## diffusion of the interstitial F along the Σ5 (210)[001] symmetric tilt grain boundary in fluorite NiSi2
r²SCAN results
remark: not checked against measurements; some host atoms leave their sites in the lowest form
defect segregation energy, E_seg, from the NiSi2 bulk to the boundary (negative for attraction): -2.13 eV